amorphous indium-gallium oxide (1:1 In:Ga), O atom (of a hydroxyl; neighbours Ga at 1.94 Å (which has 5 O), In at 2.32 Å (6 O), In at 2.59 Å (5 O); H at 0.970 Å; 0.97 Å from the defect) at interstitial H (charge -1; as a hydroxyl; nearest metals Ga at 2.3 Å, Ga at 2.6 Å, In at 2.6 Å, In at 2.9 Å and Ga at 3.1 Å); HSE06 on r²SCAN geometries (remark: such values missed their lab check; a learned potential made the glass; metals trap two of the electrons, and in HSE06 such forms are almost never as stable as charge +1; includes a lasting rearrangement of the glass); C_Q(¹⁷O) -6.12 MHz; quadrupolar asymmetry parameter η_Q 0.24
amorphous phase of In-Ga-Zn-O with 5:1:6 cation stoichiometry, O atom (bonded to 1 In and 3 Zn; 3.56 Å from the defect) (the higher in coupling of 2 such) at interstitial H (charge -1; as a hydroxyl; nearest metals Zn at 2.3 Å, Zn at 2.6 Å, In at 2.7 Å, In at 2.9 Å and In at 2.9 Å); HSE06 on r²SCAN geometries (remark: such values missed their lab check; a learned potential made the glass; it may ionize in a larger cell; metals trap two of the electrons, and in HSE06 such forms are almost never as stable as charge +1; includes a lasting rearrangement of the glass); C_Q(¹⁷O) -1.60 MHz
amorphous gallium-zinc oxide (1:5 Ga:Zn), O atom (bonded to 1 Ga and 3 Zn; 3.86 Å from the defect) at an O vacancy holding one H (charge +1; as H on metal; the missing O was bonded to 1 Ga and 2 Zn; nearest metals Zn at 1.7 Å, Zn at 1.9 Å, Ga at 2.4 Å, Zn at 2.8 Å and Zn at 2.8 Å); LAK on r²SCAN geometries (remark: such values missed their lab check; a learned potential made the glass); C_Q(¹⁷O) -3.68 MHz
amorphous phase of In-Ga-Zn-O with 3:2:1 cation stoichiometry, O atom (bonded to 3 In and 1 Zn at 2.04 to 2.26 Å), defect-free quenched configuration #6; LAK on r²SCAN geometries (remark: such values missed their lab check; a learned potential made the glass; the sign means little, as η is near 1); C_Q(¹⁷O) 1.85 MHz
amorphous phase of In-Ga-Zn-O with 2:3:1 cation stoichiometry, O atom (bonded to 3 In and 1 Ga; to 3 In and 1 Zn without the defect; 2.49 Å from the defect) at an O vacancy holding one H (charge +1; as H on metal; the missing O was bonded to 1 In, 1 Ga and 1 Zn; nearest metals In at 1.7 Å, Zn at 2.1 Å, Ga at 2.4 Å, In at 3.2 Å and In at 3.4 Å); r2SCAN (remark: such values missed their lab check; a learned potential made the glass; includes a lasting rearrangement of the glass); C_Q(¹⁷O) -2.88 MHz; quadrupolar asymmetry parameter η_Q 0.50
amorphous InGaZnO₄ with a low mass density of 5.53 g cm⁻³, O atom (bonded to 2 Ga and 1 Zn; to 1 In, 2 Ga and 1 Zn without the defect; 1.48 Å from the defect) at an O vacancy (charge +2; the missing O was bonded to 1 In, 1 Ga and 2 Zn; nearest metals Zn at 1.5 Å, Ga at 2.3 Å, In at 2.4 Å, Ga at 3.2 Å and Zn at 3.3 Å); r2SCAN (remark: such values missed their lab check; a learned potential made the glass); C_Q(¹⁷O) 4.70 MHz; quadrupolar asymmetry parameter η_Q 0.50
amorphous gallium-zinc oxide (1:1 Ga:Zn), O atom (of a hydroxyl; neighbours Ga at 1.95 Å (which has 5 O), Zn at 2.07 Å (5 O); H at 0.976 Å; 0.98 Å from the defect) at an O vacancy holding two H (charge +2; as one H on metal and a hydroxyl; the missing O was bonded to 2 Ga and 1 Zn; nearest metals Ga at 1.5 Å, Zn at 2.4 Å, Ga at 2.5 Å, Zn at 3.1 Å and Zn at 3.3 Å); LAK on r²SCAN geometries (remark: such values missed their lab check; a learned potential made the glass; the sign means little, as η is near 1); C_Q(¹⁷O) -6.23 MHz; quadrupolar asymmetry parameter η_Q 0.93
amorphous phase of In-Ga-Zn-O with 1:4:1 cation stoichiometry, O atom (of a hydroxyl; neighbours Ga at 1.89 Å (which has 3 O), In at 2.22 Å (6 O); H at 0.983 Å; 0.98 Å from the defect) at an O vacancy holding two H (charge +2; as one H on metal and a hydroxyl; the missing O was bonded to 3 Ga; nearest metals Ga at 1.5 Å, Zn at 2.9 Å, Ga at 3.0 Å, Ga at 3.0 Å and Ga at 3.0 Å); HSE06 on r²SCAN geometries (remark: such values missed their lab check; a learned potential made the glass; includes a lasting rearrangement of the glass; the sign means little, as η is near 1); C_Q(¹⁷O) 4.97 MHz; quadrupolar asymmetry parameter η_Q 0.79
amorphous phase of In-Ga-Zn-O with 1:2:1 cation stoichiometry, O atom (bonded to 1 In and 2 Ga; to 1 In and 3 Ga without the defect; 2.59 Å from the defect) at an O vacancy (charge +2; the missing O was bonded to 1 In and 3 Ga; nearest metals In at 2.0 Å, Ga at 2.3 Å, Ga at 2.3 Å, Ga at 2.6 Å and Ga at 3.4 Å); HSE06 on r²SCAN geometries (remark: such values missed their lab check; a learned potential made the glass; includes a lasting rearrangement of the glass; the sign means little, as η is near 1); C_Q(¹⁷O) 4.03 MHz
amorphous gallium-zinc oxide (5:1 Ga:Zn), O atom (bonded to 2 Ga and 2 Zn at 1.85 to 2.13 Å), defect-free quenched configuration #6; r²SCAN with semicore states (remark: such values missed their lab check; a learned potential made the glass); C_Q(¹⁷O) 3.66 MHz
amorphous indium-gallium oxide (1:2 In:Ga), O atom (bonded to 3 Ga; 2.69 Å from the defect) at an O vacancy holding two H (charge +2; as one H on metal and a hydroxyl; the missing O was bonded to 2 Ga; nearest metals Ga at 1.8 Å, Ga at 2.0 Å, Ga at 2.7 Å, In at 3.3 Å and In at 3.5 Å); LAK on r²SCAN geometries (remark: such values missed their lab check; a learned potential made the glass); C_Q(¹⁷O) 5.59 MHz
amorphous indium-gallium oxide (1:5 In:Ga), O atom (bonded to 2 In and 2 Ga at 1.88 to 2.31 Å), defect-free quenched configuration #7; r²SCAN with semicore states (remark: such values missed their lab check; a learned potential made the glass); C_Q(¹⁷O) -2.14 MHz